First-principles data

Fe₅RuPd₄ (Cmmm) by v2-sregTM => magnetic moment 1.5 μB per atom